La5 Si2 Te1 in No. 140 was studied in DFT-r2SCAN, where its net magnetic moment μ equals 0.33 μB/atom.

Within DFT-r2SCAN, SrCa$_3$Zn intermetallic in No. 11 is found to have a computed energy band gap of 0.00 eV.

Within DFT-r2SCAN, GdCr$_2$Al$_{20}$ intermetallic in No. 227 is found to have an on-site magnetic moment m_Gd of 7.09 μB and an on-site magnetic moment m_Cr of 1.74 μB.

Ti$_2$RhAu intermetallic in No. 139 was studied in DFT-r2SCAN, where its D(E$_F$) with spin-orbit interaction equals 0.74 per eV per atom.